First-principles data

When PdGe(111) (Pnma) deposited on CoSi2(111) (Fm-3m) is calculated with r2SCAN+rVV10, the work of separation per unit area is 2.41 J/m², the shortest distance across the interface is 2.32 angstrom and the CPD is -0.621 eV.